Compound & Symmetry & System & Theory & Remark & γ_surf [J m-2] \\
\hline
Ni4Cu3Zn & I4/mmm & (100) surface, 5.9 Å film & PET-OMat-S (machine-learned potential) & - & 1.8 \\
Ta3MoGa2C2 & P3m1 & (11-20) surface, 6.2 Å film & vdW-DF3-opt1 & doubtful: it includes the strain energy of another functional's geometry & 2.8 \\
(110)-oriented cubic Ti2WAl surface & Fm-3m, #225 & film 6.7 angstroms in thickness & EAM (force field) & - & 1.4 \\
IrB & P-6m2 & (11-20) surface, 10.6 Å film & SevenNet-0 (machine-learned potential) & - & 1.4 \\
(110)-oriented cubic ScCoPdAl surface & F-43m, #216 & film 8.7 angstroms in thickness & mBEEF & doubtful: it includes the strain energy of another functional's geometry & 1.6 \\
(110)-oriented cubic InNiGe surface & F-43m, #216 & film 8.4 angstroms in thickness & DFT (LDA) & doubtful: it includes the strain energy of another functional's geometry & 1.2 \\
AgCu5 & Cmmm & (010) surface, 10.9 Å film & r2SCAN+SOC & doubtful: it includes the strain energy of another functional's geometry & 1.8 \\
(11-20)-oriented hexagonal ZnMoN2 surface & P63mc, #186 & film 4.3 angstroms in thickness & HSEsol & doubtful: it includes the strain energy of another functional's geometry & 2.2 \\